Computed values

An Al atom (in C4H10Al; bonded to 2 C, and to 2 O of the surface) of the adsorbed product of the step O-H* + AlEt3 → O-AlEt2* + C2H6 on (101) face of alpha-cristobalite SiO₂ carrying 4.9 hydroxyls per square nanometre as single silanols (adsorbed at a surface density of 0.61 × 10¹⁴ per cm²) was studied in r2SCAN on r2SCAN+rVV10 geometries (remark: the product may have lower forms), where its Bader charge of Al (ground state) equals 2.36 e, its Bader charge of Al (with the core hole, counting its charge) equals 2.53 e and its adsorbate's gain of Bader electrons with the core hole (which overstates the charge transfer) equals 0.22.
Al on C's site at the double Shockley stacking fault (6,2) on (0001) in SiC (space group P63mc) (4H polytype, Zhdanov numbers counted towards the Si face, charge -1) was studied in r2SCAN (VASP), where its Bader charge of Al (on the site nearest the fault plane) equals 1.9 e, its shortest Al-Si distance (on the site nearest the fault plane) equals 2.178 Å, its displacement of Al off its site (on the site nearest the fault plane) equals 0.01 Å, its Bader charge of Al (far from the fault) equals 1.9 e, its shortest Al-Si distance (far from the fault) equals 2.175 Å and its displacement of Al off its site (far from the fault) equals 0.01 Å.
Within r2SCAN on r2SCAN+rVV10 geometries, a surface Al atom (bonded to 6 Ru and 4 Al, and to Ga of the adsorbate; 0.1 Å below the adsorbate-free surface's top heavy atom; one of 2 alike) beside reacted GaEt3 (split into C2H5Ga (on Al and Ru) and 2 × C2H5 (on Ru)) on clean RuAl(110) slab (adsorbed at a surface density of 1.00 × 10¹⁴ per cm²) (remark: other products may be lower) is found to have a Bader charge of Al (ground state) of 1.93 e and a Bader charge of Al (with the core hole, counting its charge) of 0.47 e.
A surface Al atom (bonded to 4 O, and to O of the adsorbate; 1.8 Å below the adsorbate-free surface's top heavy atom) beside reacted CF3COOH (split into C2F3O2 (on Al) and H (on O)) on amorphous Al₂O₃ with 7.2 OH groups/nm² (adsorbed at a surface density of 0.90 × 10¹⁴ per cm²) was studied in r2SCAN on r2SCAN+rVV10 geometries (remark: one small patch, and a learned potential made the glass; the surface is metastable, as it has a lower form; other products may be lower), where its Bader charge of Al (ground state) equals 2.52 e and its Bader charge of Al (with the core hole, counting its charge) equals 2.98 e.
Within r²SCAN, vacancy-mediated migration of Al in NbN (space group P6̄m2) (substitutional on the Nb site, paired with V_Nb) is found to have a Bader charge of Al (in the lowest state) of 2.42 e, a magnetic moment of Al (in the lowest state) of 0.01 μB, a relaxation volume (in the lowest state) of -3.3 Å³ and a shortest Al-N distance (in the lowest state) of 1.82 Å.
A Ru atom occupying an Al lattice site in 2H-AlN (charge +1, atom: Al with 4 N at 1.88 to 1.96 Å, 4.8 Å from the defect) was studied in r²SCAN, where its Bader charge of Al (ground state) equals 2.40 e and its change in the Bader charge of Al (from the perfect crystal) equals 0.00 e.
Within r²SCAN, an extra Al atom in hydrogenated amorphous silicon carbonitride (SiCN:H) with 21% H (charge 0, mean over cells) (remark: the glass is a bond-switching model; the guest binds to a flaw of the glass in some cells) is found to have a Bader charge of Al (at the start of migration) of 2.34 e, a net spin moment (at the start of migration) of 1 μB, a distance from Al to its nearest atom (at the start of migration) of 1.88 Å and a strain energy of the glass (at the start of migration) of 3.11 eV.
An Al atom (bonded to C and Cl, and to 3 Rh of the surface) of intact adsorbed AlMe2Cl on uncovered (111) face of rhodium (adsorbed at a surface density of 1.01 × 10¹⁴ per cm²) was studied in r2SCAN on r2SCAN+rVV10 geometries (remark: partly dissociated, with a bond stretched by over 18%; at best metastable, as a reacted form is lower), where its Bader charge of Al (ground state) equals 2.18 e, its Bader charge of Al (with the core hole, counting its charge) equals 1.66 e and its adsorbate's gain of Bader electrons with the core hole (which overstates the charge transfer) equals 1.25.
Within r²SCAN, an Al atom occupying a N lattice site in Ta₂N (space group P3̄1m) (most favorable crystallographically distinct site) is found to have a Bader charge of Al of 0.60 e, a magnetic moment of Al of 0.0 μB, a relaxation volume of 15.9 Å³ and a shortest Al-Ta distance of 2.40 Å.
Within r²SCAN, interstitially incorporated Al in amorphous Ta₃₉Al₁₄N₄₇ (seeded in the largest open-volume sites and relaxed, site-averaged) (remark: a learned potential made the glass) is found to have a Bader charge of Al (at rest) of 2.45 e, a Bader volume of Al (at rest) of 3.8 Å³, a magnetic moment of Al (at rest) of 0.0 μB and a distance from Al to its nearest atom (at rest) of 1.88 Å.
A surface Al atom (bonded to 6 Ni and 3 Al, and to O of the adsorbate; level with the adsorbate-free surface's top heavy atom; one of 2 alike) beside reacted acetic acid (split into C2H3O (on Al and Ni) and OH (on Al and Ni)) on clean NiAl(110) slab (adsorbed at a surface density of 1.08 × 10¹⁴ per cm²) was studied in r2SCAN on r2SCAN+rVV10 geometries (remark: other products may be lower), where its Bader charge of Al (ground state) equals 1.88 e, its Bader charge of Al (with the core hole, counting its charge) equals 0.59 e and its range of the initial-state Al 2p3/2 shifts over the like atoms (highest less lowest) equals 0.11 eV.
interstitially incorporated Al in amorphous Ni₆₀Nb₄₀ (seeded in the largest open-volume sites and relaxed, site-averaged) was studied in r²SCAN (remark: a learned potential made the glass), where its Bader charge of Al (at rest) equals 1.47 e, its Bader volume of Al (at rest) equals 7.4 Å³, its magnetic moment of Al (at rest) equals 0.0 μB and its distance from Al to its nearest atom (at rest) equals 2.33 Å.